With LAK on r2SCAN geometries, we obtain for an O atom (bonded to 1 In, 1 Ga and 2 Zn at 2.01 to 2.21 Å) in amorphous In-Ga-Zn oxide (In:Ga:Zn = 1:3:2) (defect-free, quenched sample 4) (remark: such values missed their lab check; a learned potential made the glass) a ¹⁷O quadrupolar coupling constant C_Q of -2.21 MHz.
Calculations on the band of the symmetric N-H stretch of NH2 bonded to Si (4 modes per cell) on NH2/H-terminated Si(100)-(2×1) (one of each per dimer, all NH2 on the same side of the dimer row) (1.2 nm² surface cell) with rev-vdW-DF2 (remark: not checked against measurements) yield an IR intensity per cell with the field normal to the surface of 12 km/mol.